We ran rev-vdW-DF2 on the reaction CH2CNHC* → CH2CNC* + H* on Co(0001) (remark: this method missed its lab check) and found that its reaction barrier measured from the adsorbed reactant is 1.17 eV. When CHCCHC(ads) → 2 CHC(ads) on Ru(0001) with 3.9 preadsorbed O atoms per nm² (supercell area of 1.02 nm²) is calculated with RPBE//rev-vdW-DF2 (remark: the layer rearranges into a higher form than its reference, and a lower one may exist), the reaction barrier measured from the adsorbed reactant is 1.59 eV, the activation barrier for the back reaction starting from separately adsorbed products is 1.07 eV and the transition-state energy relative to that on the clean surface, both referenced to the gas phase is 1.13 eV. We ran rev-vdW-DF2 on decomposition of adsorbed CCHCHCHC to adsorbed CHCHCHC and adsorbed atomic carbon on Al/Sc-terminated Al3Sc(111) (remark: this method missed its lab check) and found that its reaction barrier measured from the adsorbed reactant is 1.29 eV. We ran r²SCAN+rVV10//rev-vdW-DF2 on SiHI2* dissociation to SiI2* and H* on NiSi(010) with mixed Ni/Si termination (indexed with b < a < c) (remark: the same calculation in rev-vdW-DF2 missed its lab check; a bond is so stretched that an adsorbate may be little more than its pieces; the barrier may be far too high, as the path may not begin at the reactant's lowest pose) and found that its reaction barrier measured from the adsorbed reactant is 0.25 eV. When the reaction Mo(C6H6)* → Mo* + C6H6* on Si-terminated hexagonal MoSi2(10-11) is calculated with RPBE//rev-vdW-DF2 (remark: the saddle has no imaginary mode on a rigid slab; a much lower path may exist; DFT didn't follow the whole path), the reaction barrier measured from the adsorbed reactant is 2.88 eV. We ran r²SCAN+rVV10//rev-vdW-DF2 on the O-transfer step from adsorbed OCH(O)NCHO to the Cu(111) surface, OCH(O)NCHO* → OCHNCHO* + O* (remark: the same calculation in rev-vdW-DF2 missed its lab check) and found that its reaction barrier measured from the adsorbed reactant is 0.29 eV. We ran r²SCAN+rVV10//rev-vdW-DF2 on the reaction CH3CH* → CH3* + CH* on Al-terminated RuAl(100) (remark: the same calculation in rev-vdW-DF2 missed its lab check) and found that its reaction barrier measured from the adsorbed reactant is 1.40 eV. We ran rev-vdW-DF2 on the reaction SiCl4* → SiCl3* + Cl* on Si-terminated Mo3Si(110) (remark: this method missed its lab check; DFT didn't follow the whole path) and found that its reaction barrier measured from the adsorbed reactant is 0.26 eV and its TS energy vs. gas-phase reactant is -0.17 eV. We ran optB88-vdW//rev-vdW-DF2 on the fragmentation of adsorbed SiH3SiH2 into SiH3 and SiH2 adspecies on Si-terminated TaSi2(10-12) (remark: the same calculation in rev-vdW-DF2 missed its lab check; only an estimate, as no saddle converged) and found that its reaction barrier measured from the adsorbed reactant is 0.11 eV. When the reaction Al(CH3CH(CH2)CH3)3Cl* → Al(CH3CH(CH2)CH3)3* + Cl* on Al-terminated Al3Ti(110) is calculated with optB88-vdW//rev-vdW-DF2 (remark: the same calculation in rev-vdW-DF2 missed its lab check; only an estimate, as no saddle converged), the reaction barrier measured from the adsorbed reactant is 0.48 eV. When the reaction SiHF3* → SiF3* + H* on Mo(321) is calculated with rev-vdW-DF2 (remark: this method missed its lab check; the path may rise further; it probably has a faster way to split; only an estimate, as no saddle converged), the reaction barrier measured from the adsorbed reactant is 0.19 eV and the TS energy vs. gas-phase reactant is -0.18 eV. We ran rev-vdW-DF2 on the reaction O2* → 2 O* on Ir(111) precovered with 1.9 acac per nm² (1.61 nm² cell, acac: acetylacetonate) (remark: this method missed its lab check on clean surfaces' barriers; an adsorbed state may be short-lived; the barrier may be too high, as the path starts above the reactants' lowest state) and found that its reaction barrier measured from the adsorbed reactant is 0.34 eV. We ran optB88-vdW//rev-vdW-DF2 on the dissociation of adsorbed Ta(CH3O)N into adsorbed Ta(CH3O) and adsorbed N on the N-terminated (10-11) surface of ε-TaN (remark: the same calculation in rev-vdW-DF2 missed its lab check; the saddle has no imaginary mode on a rigid slab) and found that its reaction barrier measured from the adsorbed reactant is 1.24 eV. When the reaction CH3F* → CH3* + F* on Si-terminated CoSi2(111) is calculated with rev-vdW-DF2 (remark: this method missed its lab check; only an estimate, as no saddle converged), the reaction barrier measured from the adsorbed reactant is 0.47 eV and the TS energy vs. gas-phase reactant is 0.28 eV. We ran rev-vdW-DF2 on the surface dissociation step RhHCl2* + * → RhCl2* + H* on Al/Rh-terminated RhAl(110) (remark: this method missed its lab check) and found that its reaction barrier measured from the adsorbed reactant is 0.28 eV. We ran RPBE//rev-vdW-DF2 on the surface reaction SiHN(CH3)2* → SiN(CH3)2* + H* on the Si-terminated MnP-type RhSi(011) surface (axes b < a < c) and found that its reaction barrier measured from the adsorbed reactant is 0.43 eV.